{"formula": "CoPt2Ni2", "sg": "R3m", "case": "neutral Pt vacancy (next to 3 Ni and 9 Pt), 35-atom cell, from the pure elements", "xc": "PBEsol", "formation energy E_f [eV]": 1.14}
{"formula": "In7N6As", "sg": "P1", "case": "neutral N vacancy (site 3 of 6), 28-atom cell, from the pure elements", "xc": "HSE06", "remark": "doubtful: it includes the strain energy of another functional's geometry", "formation energy E_f [eV]": 1.47}
{"formula": "Sn3HfS4Se4", "sg": "P3m1", "case": "neutral point defect Va_{S} (site 1 of 4), 36-atom cell, μi = μi(pure element)", "xc": "rev-vdW-DF2", "remark": "doubtful", "formation energy E_f [eV]": 4.05}
{"formula": "CdBeSSe", "sg": "P3m1", "case": "neutral point defect Va_{S}, 36-atom cell, μi = μi(pure element)", "xc": "PBEsol", "formation energy E_f [eV]": 3.18}
{"formula": "CuIr2Ta", "sg": "I4/mmm", "case": "neutral point defect Va_{Ir}, 32-atom cell, μi = μi(pure element)", "xc": "r²SCAN+rVV10", "formation energy E_f [eV]": 2.74}
{"formula": "Nb2HfSnS8", "sg": "P2/m", "case": "neutral point defect Va_{S} (next to 1 Nb and 2 Sn), 24-atom cell, μi = μi(pure element)", "xc": "HSE06+D3(BJ)", "remark": "doubtful: it includes the strain energy of another functional's geometry", "formation energy E_f [eV]": 1.63}
{"formula": "Fr2KYBr6", "sg": "Fm-3m", "case": "neutral Y-on-K antisite, 40-atom cell, from the pure elements", "xc": "r²SCAN", "formation energy E_f [eV]": 2.96}
{"formula": "ZnCdGeO4", "sg": "I212121", "case": "neutral point defect Ge_{i}, 28-atom cell, μi = μi(pure element)", "xc": "r²SCAN", "formation energy E_f [eV]": 3.20}
{"formula": "Al3GaInSb5", "sg": "Imm2", "case": "neutral point defect Sb_{i}, 50-atom cell, μi = μi(pure element)", "xc": "HSE06", "remark": "doubtful: it includes the strain energy of another functional's geometry", "formation energy E_f [eV]": 3.68}
{"formula": "La2AsSe", "sg": "I41/amd", "case": "neutral point defect Va_{Se}, 32-atom cell, μi = μi(pure element)", "xc": "PBEsol", "formation energy E_f [eV]": 4.76}
{"formula": "Pt4LaCa", "sg": "F-43m", "case": "neutral point defect Va_{Pt}, 24-atom cell, μi = μi(pure element)", "xc": "MACE-MPA-0 (machine-learned potential)", "formation energy E_f [eV]": 2.33}
{"formula": "Co5CrAs", "sg": "P4/mmm", "case": "neutral point defect Va_{Cr}, 28-atom cell, μi = μi(pure element)", "xc": "r²SCAN", "remark": "doubtful", "formation energy E_f [eV]": 1.80}
{"formula": "alamosite (PbSiO3)", "case": "neutral point defect O_{i}, 60-atom cell, μi = μi(pure element)", "xc": "r²SCAN", "formation energy E_f [eV]": 1.57}
{"formula": "NiIr3", "sg": "P-6m2", "case": "neutral point defect Va_{Ir} (next to 12 Ir), 36-atom supercell, Ir-rich conditions", "xc": "r²SCAN", "formation energy E_f [eV]": 0.90}
{"formula": "Ti3HfC2", "sg": "P63/mmc", "case": "neutral point defect C_{i}, 48-atom cell, μi = μi(pure element)", "xc": "r²SCAN+SOC", "remark": "doubtful: it includes the strain energy of another functional's geometry", "formation energy E_f [eV]": -2.33}
{"formula": "Ga6InSb7", "sg": "P1", "case": "neutral point defect Va_{Sb} (site 2 of 7), 28-atom cell, μi = μi(pure element)", "xc": "mBEEF", "remark": "doubtful: it includes the strain energy of another functional's geometry", "formation energy E_f [eV]": 2.62}
{"formula": "SnCaBr4", "sg": "C2/m", "case": "neutral point defect O_{i}, 36-atom cell, μi = μi(pure element)", "xc": "r²SCAN+rVV10", "formation energy E_f [eV]": 0.16}
{"formula": "Ga4PAsSb2", "sg": "Amm2", "case": "neutral point defect P_{i}, 32-atom cell, μi = μi(pure element)", "xc": "PBEsol", "formation energy E_f [eV]": 1.85}
{"formula": "InGaAl2N4", "sg": "P3m1", "case": "neutral In vacancy (site 2 of 2), 48-atom cell, from the pure elements", "xc": "r²SCAN+rVV10", "formation energy E_f [eV]": 5.67}
{"formula": "Pd3PtFe12", "sg": "Im-3m", "case": "neutral point defect Pt_{Pd}, 32-atom cell, μi = μi(pure element)", "xc": "r²SCAN", "formation energy E_f [eV]": -0.69}
{"formula": "AuNi4Y2As3", "sg": "P-4m2", "case": "neutral point defect Va_{Ni} (site 2 of 3), 30-atom cell, μi = μi(pure element)", "xc": "r²SCAN", "formation energy E_f [eV]": 0.52}
{"formula": "1T-PtSe2", "sg": "P-3m1", "case": "neutral point defect O_{i}, 27-atom supercell, Se-rich conditions", "xc": "r²SCAN+D3(BJ)", "formation energy E_f [eV]": 0.00}
{"formula": "Al3InP4", "sg": "R3m", "case": "neutral point defect In_{P} (site 1 of 4), 32-atom cell, μi = μi(pure element)", "xc": "HSE06", "remark": "doubtful: it includes the strain energy of another functional's geometry", "formation energy E_f [eV]": 3.37}
{"formula": "Cu2TaTiGe4", "sg": "P4mm", "case": "neutral point defect Va_{Ge} (next to 4 Ge, 2 Ta and 2 Ti), 32-atom cell, μi = μi(pure element)", "xc": "PET-MAD-S 1.6 (machine-learned potential)", "formation energy E_f [eV]": 0.81}
{"formula": "WV", "sg": "Fd-3m", "case": "neutral vanadium-on-W antisite, 32-atom supercell, V-rich conditions", "xc": "PBEsol", "formation energy E_f [eV]": 0.06}
{"formula": "Al5GaAs5Sb", "sg": "P3m1", "case": "neutral point defect Al_{Ga}, 48-atom cell, μi = μi(pure element)", "xc": "PBEsol", "formation energy E_f [eV]": -0.20}
{"formula": "AlAuS2", "sg": "P2/c", "case": "neutral point defect Va_{Al}, 32-atom cell, μi = μi(pure element)", "xc": "SevenNet-l3i5 (machine-learned potential)", "formation energy E_f [eV]": 4.00}
{"formula": "Zn5HgS4Se2", "sg": "P1", "case": "neutral point defect Va_{S} (site 4 of 4), 24-atom cell, μi = μi(pure element)", "xc": "HSE06", "remark": "doubtful: it includes the strain energy of another functional's geometry", "formation energy E_f [eV]": 2.08}
{"formula": "SnSi5C4Ge2", "sg": "Pmm2", "case": "neutral point defect Va_{C} (site 1 of 4), 48-atom cell, μi = μi(pure element)", "xc": "PBEsol", "formation energy E_f [eV]": -1.30}
{"formula": "SnInAuZr", "sg": "Pmmm", "case": "neutral point defect Va_{In}, 32-atom cell, μi = μi(pure element)", "xc": "r²SCAN", "formation energy E_f [eV]": 0.31}
{"formula": "HfZr2TiSi8", "sg": "Amm2", "case": "neutral Zr vacancy, 36-atom cell, from the pure elements", "xc": "r²SCAN", "formation energy E_f [eV]": 3.83}
{"formula": "Au2BaSiSe4", "sg": "I222", "case": "neutral point defect Va_{Ba}, 32-atom cell, μi = μi(pure element)", "xc": "r²SCAN+D3(BJ)-ATM", "formation energy E_f [eV]": 6.47}